Calculated properties

FeIF (P42/mmc) / r2SCAN+U / magnetization M: 0.00 μB per atom
CsBF4 (P4/nbm) / r2SCAN0 / magnetization M: 0.00 μB per atom
Cs2CdTcBr6 (Fm-3m) / DFT (r2SCAN) / magnetization M: 0.00 μB per atom
La3Mn4O12 (I4/mmm) / DFT (r2SCAN) / magnetization M: 0.00 μB per atom
Pt5SiSb (P4/mmm) / DFT (r2SCAN) / magnetization M: 0.00 μB per atom
LaMgCo2Ni2 (Imm2) / DFT (r2SCAN) / magnetization M: 0.53 μB per atom
Pb2V3O9 (P1) / r2SCAN+U (remark: the magnetic order is undecided) / magnetization M: 0.07 μB per atom
AgCuO2 (Pmna) / DFT (PBE) / magnetization M: 0.00 μB per atom
ScCo2As (Fm-3m) / DFT (r2SCAN) / magnetization M: 0.50 μB per atom
CH4O2Se (P-1) / revPBE+D3 / magnetization M: 0.00 μB per atom
FeF3 (Pnma) / r2SCAN+U / magnetization M: 0.00 μB per atom
RhOF (Pmn21) / DFT (r2SCAN) / magnetization M: 0.00 μB per atom
RbMoF3 (I4/mmm) / DFT (PBE) / magnetization M: 0.79 μB per atom
cubic perovskite CsPbF3 / DFT (PBE) / magnetization M: 0.00 μB per atom
NaFeF4 (P-1) / DFT (PBE) / magnetization M: 0.28 μB per atom
AcHBr2 (P63/mmc) / rev-vdW-DF2 / magnetization M: 0.00 μB per atom
KCuHfSe3 (Cmcm) / hybrid DFT (HSE06) / magnetization M: 0.00 μB per atom
SrGe2O5 (Pbam) / hybrid DFT (HSE06) / magnetization M: 0.00 μB per atom
AcHCl2 (P63/mmc) / hybrid DFT (HSE06) / magnetization M: 0.00 μB per atom
LuPaIr2 (Pmc21) / DFT (r2SCAN) / magnetization M: 0.00 μB per atom
CoCu3Al6 (P3m1) / DFT (r2SCAN) / magnetization M: 0.00 μB per atom
Li2MgSn (Fm-3m) / DFT (PBE) / magnetization M: 0.00 μB per atom
Lu2CuSe3Cl (P3m1) / r2SCAN+rVV10 / magnetization M: 0.00 μB per atom
RbNi4O8 (C2/m) / r2SCAN+rVV10 (remark: the magnetic order is undecided) / magnetization M: 0.07 μB per atom